DFT results

## YTaBi₂O₈ [Cmmm, #65]
PBEsol results
near-Fermi-level density of states (DOS, window half-width ≈ 0.4 eV): 0.231 states/eV per atom